DFT results

With Boltzmann equation in r2SCAN, we obtain for K6NaGeVO8 (P-1) a ratio of coherence conductivity κ_c to total lattice thermal conductivity κ_L at room temperature (BTE with the r2SCAN functional) of 54.18 %, a ratio of maximum to minimum directional lattice thermal conductivity at room temperature from the Boltzmann transport equation with the r2SCAN functional of 1.24, a minimum over directions of the lattice thermal conductivity κ_l at room temperature from r2SCAN Boltzmann transport of 0.70 W/m·K, an average phonon linewidth-to-frequency ratio at room temperature from the Boltzmann transport equation with r2SCAN of 7.21 % and an average κ_L (r2SCAN, 300 K) of 0.78 W/m·K.

With Boltzmann equation in r2SCAN, we obtain for Ca6CBi2 (P-3m1) a ratio of coherence conductivity κ_c to total lattice thermal conductivity κ_L at room temperature (BTE with the r2SCAN functional) of 9.76 % and an average phonon linewidth-to-frequency ratio at room temperature from the Boltzmann transport equation with r2SCAN of 2.52 %.

Calculations on Pt6AsS11 (P2/m) with Boltzmann equation in r2SCAN yield a ratio of coherence conductivity κ_c to total lattice thermal conductivity κ_L at room temperature (BTE with the r2SCAN functional) of 0.93 % and a r2SCAN average phonon linewidth-to-frequency ratio at room temperature of 0.3 %.

Calculations on AgAuSiSe3 (Cc) with Boltzmann equation in r2SCAN+rVV10 yield a ratio of coherence conductivity κ_c to total lattice thermal conductivity κ_L at room temperature (BTE with the r2SCAN functional) of 31.09 %, a ratio of maximum to minimum directional lattice thermal conductivity at room temperature from the Boltzmann transport equation with the r2SCAN functional of 1.42, a minimum over directions of the lattice thermal conductivity κ_l at room temperature from r2SCAN Boltzmann transport of 0.41 W/m·K, an average phonon linewidth-to-frequency ratio at room temperature from the Boltzmann transport equation with r2SCAN of 6.73 % and an average lattice thermal conductivity at room temperature from the Boltzmann transport equation with r2SCAN of 0.49 W/m·K.

Calculations on CdI2-type magnesium iodide with Boltzmann equation in r2SCAN+rVV10 yield a ratio of coherence conductivity κ_c to total lattice thermal conductivity κ_L at room temperature (BTE with the r2SCAN functional) of 3.00 %, a lattice thermal conductivity anisotropy κ_max/κ_min at room temperature (dispersion-corrected r2SCAN) of 5.3, a minimum over directions of the lattice thermal conductivity κ_l at room temperature from r2SCAN Boltzmann transport of 0.71 W/m·K, an average frequency-normalised phonon broadening at room temperature from r2SCAN including dispersion interactions of 6.5 % and an average lattice thermal conductivity at room temperature from the Boltzmann transport equation with r2SCAN of 2.75 W/m·K.

Calculations on HfGeTe4 (Cmc2_1) with Boltzmann equation in r2SCAN+rVV10 yield a ratio of coherence conductivity κ_c to total lattice thermal conductivity κ_L at room temperature (BTE with the r2SCAN functional) of 1.47 %, a lattice thermal conductivity anisotropy κ_max/κ_min at room temperature (dispersion-corrected r2SCAN) of 6.7, a minimum over directions of the lattice thermal conductivity κ_l at room temperature from r2SCAN Boltzmann transport of 0.96 W/m·K, an average frequency-normalised phonon broadening at room temperature from r2SCAN including dispersion interactions of 1.2 % and an average lattice thermal conductivity at room temperature from the Boltzmann transport equation with r2SCAN of 3.28 W/m·K.

With Boltzmann equation in r2SCAN, we obtain for ordered ZnSn0.5Si0.5As2 (I-4) a ratio of coherence conductivity κ_c to total lattice thermal conductivity κ_L at room temperature (BTE with the r2SCAN functional) of 0.60 %, a ratio of maximum to minimum directional lattice thermal conductivity at room temperature from the Boltzmann transport equation with the r2SCAN functional of 1.03, a minimum over directions of the lattice thermal conductivity κ_l at room temperature from r2SCAN Boltzmann transport of 14.60 W/m·K, a r2SCAN average phonon linewidth-to-frequency ratio at room temperature of 0.6 % and an average lattice thermal conductivity at room temperature from the Boltzmann transport equation with r2SCAN of 14.94 W/m·K.

With Boltzmann equation in r2SCAN, we obtain for PbNd3Sn3TaO14 (C2/c) a ratio of coherence conductivity κ_c to total lattice thermal conductivity κ_L at room temperature (BTE with the r2SCAN functional) of 41.00 %, a ratio of maximum to minimum directional lattice thermal conductivity at room temperature from the Boltzmann transport equation with the r2SCAN functional of 1.23, a minimum over directions of the lattice thermal conductivity κ_l at room temperature from r2SCAN Boltzmann transport of 1.45 W/m·K, a r2SCAN average phonon linewidth-to-frequency ratio at room temperature of 4.1 % and an average κ_L (r2SCAN, 300 K) of 1.61 W/m·K.

Calculations on vanadium sulfide (VS3) (P2_1/m) with Boltzmann equation in r2SCAN+rVV10 yield a ratio of coherence conductivity κ_c to total lattice thermal conductivity κ_L at room temperature (BTE with the r2SCAN functional) of 1.75 % and an average phonon linewidth-to-frequency ratio at room temperature from the Boltzmann transport equation with r2SCAN of 2.01 %.

Calculations on Tl2PdAs4Se6S2 (P-1) with Boltzmann equation in r2SCAN+rVV10 yield a ratio of coherence conductivity κ_c to total lattice thermal conductivity κ_L at room temperature (BTE with the r2SCAN functional) of 25.30 %, a ratio of maximum to minimum directional lattice thermal conductivity at room temperature from the Boltzmann transport equation with the r2SCAN functional of 2.77, a minimum over directions of the lattice thermal conductivity κ_l at room temperature from r2SCAN Boltzmann transport of 0.24 W/m·K, an average phonon linewidth-to-frequency ratio at room temperature from the Boltzmann transport equation with r2SCAN of 4.01 % and a direction-averaged lattice thermal conductivity κ_L at room temperature from dispersion-corrected r2SCAN of 0.45 W/m·K.

Calculations on BeW6O12 (R-3) with Boltzmann equation in r2SCAN yield a ratio of coherence conductivity κ_c to total lattice thermal conductivity κ_L at room temperature (BTE with the r2SCAN functional) of 2.23 %, a ratio of maximum to minimum directional lattice thermal conductivity at room temperature from the Boltzmann transport equation with the r2SCAN functional of 1.11, a minimum over directions of the lattice thermal conductivity κ_l at room temperature from r2SCAN Boltzmann transport of 15.75 W/m·K, an average phonon linewidth-to-frequency ratio at room temperature from the Boltzmann transport equation with r2SCAN of 0.97 % and an average κ_L (r2SCAN, 300 K) of 16.3 W/m·K.

Calculations on BiCuO2 (P21/m) with Boltzmann equation in r2SCAN+rVV10 yield a ratio of coherence conductivity κ_c to total lattice thermal conductivity κ_L at room temperature (BTE with the r2SCAN functional) of 3.69 %, a ratio of maximum to minimum directional lattice thermal conductivity at room temperature from the Boltzmann transport equation with the r2SCAN functional of 2.06, a minimum over directions of the lattice thermal conductivity κ_l at room temperature from r2SCAN Boltzmann transport of 3.34 W/m·K, an average phonon linewidth-to-frequency ratio at room temperature from the Boltzmann transport equation with r2SCAN of 3.17 % and a direction-averaged lattice thermal conductivity κ_L at room temperature from dispersion-corrected r2SCAN of 5.4 W/m·K.